Simulation summary

SevenNet-l3i5 (machine-learned potential) run on Mg2Ni3Ga (space group R-3m) finished: formation energy = -0.37 eV per atom
rev-vdW-DF2 run on MoVW2Se8 (space group P2/m) finished: formation energy = -0.45 eV per atom